Calculated properties

Calculations on the (101) surface of SbBr3 (antimony tribromide) (Pnma, no. 62) with r²SCAN+rVV10 yield a surface energy of 0.14 J/m².